formula & case & theory & remark & result \\
\hline
gaseous MoCpBr⁻ & doublet, anion of: bromo(cyclopentadienyl)molybdenum & B2GP-PLYP-D3(BJ)//ωB97X-D3(BJ) & - & electronic energy of the sextet relative to the doublet 0.48 eV \\
gaseous Mo(EtCp)(CO) & name: carbonyl(ethylcyclopentadienyl)molybdenum & ωB97M-V//ωB97X-D3(BJ) & - & electronic energy of the sextet relative to the doublet 0.16 eV; electronic energy of the quartet relative to the doublet 0.27 eV \\
gaseous PdO2⁺ & doublet, cation of: palladium dioxide & ωB97M-V//ωB97X-D3(BJ) & spin-contaminated & electronic energy of the sextet relative to the doublet 0.34 eV \\
gaseous MnCl(CO)5⁺ & doublet, cation of: pentacarbonylchloromanganese & PBE0-D3(BJ)//ωB97X-D3(BJ) & a ground state's spin is unsure & electronic energy of the sextet relative to the doublet 0.38 eV \\